{"compound": "TiSnS4", "space_group": "P3m1, trigonal", "method": "LDA+SOC", "hole eff. mass (directional harmonic avg.) [mₑ]": 0.196}